With r²SCAN ΔSCF on r²SCAN+rVV10 geometries, we obtain for a surface O atom (bonded to H and Si, and to In of the adsorbate; donating an H bond to O; level with the adsorbate-free surface's top heavy atom) beside intact adsorbed InMe3 on α-quartz SiO2(10-10) with 7.6 vicinal silanols per nm² (areal coverage of 0.76 per square nanometer) (remark: its lab check passed, but had no case like this) an O 1s binding energy (referenced to the vacuum level of the adsorbate-free surface, calibrated to one measured line) of 538.35 eV, an O 1s binding energy shift relative to the substrate peak of 0.24 eV, an O 1s core-level shift excluding final-state screening, relative to the same line of the substrate of 0.17 eV and a final-state contribution to the O 1s core-level shift relative to the substrate peak of 0.07 eV.